Simulation summary

[rev-vdW-DF2] Al(C2H5)F2 adsorbed on Al-terminated RuAl(100) (remark: this method missed its lab check): energy of adsorption (negative = exothermic) = -2.50 eV, formation energy referenced to solid Al and gas-phase CH4, HF and H2 = -3.75 eV
[ωB97M-V//r2SCAN+rVV10] benzotriazole adsorbed on amorphous SiO2 with 4.1 Si-CH3 per nm², non-dissociative adsorption, θ = 0.69 nm⁻² (remark: not checked against measurements; one small patch, and a learned potential made the glass): adsorption energy, defined as E(adsorbate/surface) − E(surface) − E(free adsorbate) = -0.99 eV